Calculations on tetragonal Ru5MoSi4 (P4/mmm) with PBEsol yield a min. optical phonon freq. at Γ (imag. as negative) of 55.68 cm^-1.

Calculations on Ga7AlS8 (P3m1) with rVV10 yield a min. optical phonon freq. at Γ (imag. as negative) of 15.35 cm^-1.

With PET-MAD-S 1.6 (machine-learned potential), we obtain for tetragonal MoZnO4 (I4_1/a) a min. optical phonon freq. at Γ (imag. as negative) of -42.07 cm^-1.

Calculations on orthorhombic Y5P4S (Immm) with r²SCAN yield a min. optical phonon freq. at Γ (imag. as negative) of 96.59 cm^-1.

With SevenNet-l3i5 (machine-learned potential), we obtain for tetragonal Co4Mn3Si (P4/mmm) (remark: doubtful: it relaxed to a cell whose proportions differ from the given one's by over 8%) a min. optical phonon freq. at Γ (imag. as negative) of 142.8 cm^-1.

Calculations on monoclinic InIrS4 (P2/m) with PBEsol yield a min. optical phonon freq. at Γ (imag. as negative) of 44.06 cm^-1.

With MACE-MPA-0 (machine-learned potential), we obtain for monoclinic TaLaMg2O6 (C2/m) a min. optical phonon freq. at Γ (imag. as negative) of -131.7 cm^-1.

With SevenNet-0 (machine-learned potential), we obtain for PtCoGeSi (Pm) a min. optical phonon freq. at Γ (imag. as negative) of 67.15 cm^-1.

Calculations on Ti2HfVN4 (R3m) with PET-OMat-S (machine-learned potential) yield a min. optical phonon freq. at Γ (imag. as negative) of 107.8 cm^-1.

With SevenNet-0 (machine-learned potential), we obtain for tetragonal Bi4AgPd3Sr2 (P-4m2) a min. optical phonon freq. at Γ (imag. as negative) of -27.53 cm^-1.

With PET-OMAD-S (machine-learned potential), we obtain for PdGa2Br4Cl2 (I4/mmm) a min. optical phonon freq. at Γ (imag. as negative) of -57.15 cm^-1.

With PBEsol, we obtain for PdCuSn4 (P4/mmm) a min. optical phonon freq. at Γ (imag. as negative) of 67.76 cm^-1.